Computed values

At the PET-OMat-S (machine-learned potential) level, Mg4SnSe2Te3 [R3m] (+2% biaxial strain in the (0001) plane) shows an E_strain of 5.559 meV/atom and a mean in-plane stress σ_∥ (positive = tensile) of 1.699 GPa.

According to r2SCAN, Al2PAsO8 [No. 65] (applied [001]–[100] shear of +3.6%) has an E_strain of 8.477 meV/atom and a shearing stress of 8.894 GPa.

At the r²SCAN+D4 level, ZnMgTe2 [No. 115] ((001)-plane biaxial strain: -1.5%) shows an E_strain of 2.345 meV/atom and a mean in-plane stress σ_∥ (positive = tensile) of -0.829 GPa.

At the r2SCAN level, stannite ZnCu2SiTe4 ((100)-plane biaxial strain: +1.2%) shows an E_strain of 1.771 meV/atom and a mean in-plane stress σ_∥ (positive = tensile) of 0.879 GPa.